Calculated properties

HSE12s+SOC predicts that C4H4GaI3N2 (No. 2) has a theoretical band-gap energy of 3.19 eV.

DFT (PBEsol) predicts that Mg6Co4ZnCdSi4 (No. 8) has a theoretical band-gap energy of 0.00 eV.

DFT (PBEsol) gives Ta3RhCo4Ir4 (No. 10) a theoretical band-gap energy of 0.00 eV.

r2SCAN meta-GGA predicts that Te (No. 152) has a theoretical band-gap energy of 0.48 eV. Experimentally, it has a band gap of 0.33 eV (298 K).